LaCuAl3 [I4mm] by r2SCAN → ⟨q_Bader⟩(La) 1.36 e, ⟨q_Bader⟩(Cu) -2.20 e, ⟨q_Bader⟩(Al) 0.28 e
Na2MnScS4 [P2/m] by r2SCAN → ⟨q_Bader⟩(Na) 0.86 e, ⟨q_Bader⟩(Mn) 1.37 e, ⟨q_Bader⟩(Sc) 1.88 e, ⟨q_Bader⟩(S) -1.24 e
CGdRu2Si [Cmcm] by r2SCAN → ⟨q_Bader⟩(Gd) 1.72 e, ⟨q_Bader⟩(Ru) -0.38 e, ⟨q_Bader⟩(Si) 0.17 e, ⟨q_Bader⟩(C) -1.13 e
Na3Pd5F12 [C2/m] by r2SCAN → ⟨q_Bader⟩(Na) 0.91 e, ⟨q_Bader⟩(Pd) 1.10 e, ⟨q_Bader⟩(F) -0.68 e
Zr-Pt-Ga compound Zr2PtGa3 [Fmmm] by r2SCAN → ⟨q_Bader⟩(Zr) 1.49 e, ⟨q_Bader⟩(Pt) -1.71 e, ⟨q_Bader⟩(Ga) -0.42 e
CsRe6S8Br3 [P21/c] by r2SCAN → ⟨q_Bader⟩(Cs) 0.89 e, ⟨q_Bader⟩(Re) 0.99 e, ⟨q_Bader⟩(S) -0.66 e, ⟨q_Bader⟩(Br) -0.53 e
cubic perovskite lead zirconium oxide by r2SCAN → ⟨q_Bader⟩(Pb) 1.40 e, ⟨q_Bader⟩(Zr) 2.68 e, ⟨q_Bader⟩(O) -1.36 e
Ca2ScPd4Ga3 [P-4m2] by r2SCAN → ⟨q_Bader⟩(Ca) 1.42 e, ⟨q_Bader⟩(Sc) 1.52 e, ⟨q_Bader⟩(Pd) -1.08 e, ⟨q_Bader⟩(Ga) -0.02 e
Po2SSe3 [C2/m] by r²SCAN+rVV10 → ⟨q_Bader⟩(Po) 1.21 e, ⟨q_Bader⟩(Se) -0.56 e, ⟨q_Bader⟩(S) -0.73 e
Pb2HgF6 (lead mercury fluoride) [Immm] by r2SCAN → ⟨q_Bader⟩(Pb) 1.63 e, ⟨q_Bader⟩(Hg) 1.36 e, ⟨q_Bader⟩(F) -0.77 e
Sr2MgHfS5 (strontium magnesium hafnium sulfide) [Cmc21] by r2SCAN → ⟨q_Bader⟩(Sr) 1.55 e, ⟨q_Bader⟩(Mg) 1.68 e, ⟨q_Bader⟩(Hf) 2.28 e, ⟨q_Bader⟩(S) -1.41 e
P2Sb2Ti3Zr [P3m1] by r2SCAN → ⟨q_Bader⟩(Zr) 1.56 e, ⟨q_Bader⟩(Ti) 1.40 e, ⟨q_Bader⟩(Sb) -1.11 e, ⟨q_Bader⟩(P) -1.78 e
Sr-Cd-In-Ga compound SrCdInGa2 [I-4m2] by r2SCAN → ⟨q_Bader⟩(Sr) 1.38 e, ⟨q_Bader⟩(Cd) -0.18 e, ⟨q_Bader⟩(In) -0.10 e, ⟨q_Bader⟩(Ga) -0.55 e
Nb2Ni2Pd [P4/mbm] by r2SCAN → ⟨q_Bader⟩(Nb) 1.30 e, ⟨q_Bader⟩(Ni) -0.89 e, ⟨q_Bader⟩(Pd) -0.82 e
orthorhombic gadolinium manganite by r²SCAN+U → ⟨q_Bader⟩(Gd) 2.17 e, ⟨q_Bader⟩(Mn) 1.80 e, ⟨q_Bader⟩(O) -1.32 e
ZnPdO3 (zinc palladium oxide) [R-3] by r2SCAN → ⟨q_Bader⟩(Zn) 1.39 e, ⟨q_Bader⟩(Pd) 1.50 e, ⟨q_Bader⟩(O) -0.96 e